- slab model of the orthorhombic Pca21 HfO₂ (100) surface (free-standing, 6 cation layers), polar axis c, 1×2 cell, bare, doped with 1 N for O and 1 F for O per 51 Å² cell, dopants in the second cation layer: r2SCAN+rVV10 (remark: not checked against measurements; the doped film is only metastable) mean cation-only coordination number of F 2, mean F–ligand bond length 2.160 Å, average net Bader charge per F atom -0.81 e, mean cation-only coordination number of N 4, mean N–ligand bond length 2.130 Å, average net Bader charge per N atom -1.67 e